Computed values

HSE06 on r2SCAN geometries run on amorphous Ga-Zn oxide (Ga:Zn = 1:1), O atom (bonded to 2 Ga and 1 Zn; 3.27 Å from the defect) at an O vacancy (charge 0; the missing O was bonded to 2 Ga and 2 Zn; nearest metals Zn at 1.7 Å, Ga at 1.8 Å, Ga at 1.8 Å, Zn at 2.6 Å and Zn at 3.1 Å) (remark: such values missed their lab check; a learned potential made the glass; the sign means little, as η is near 1) finished: ¹⁷O quadrupole coupling constant (C_Q) = -4.76 MHz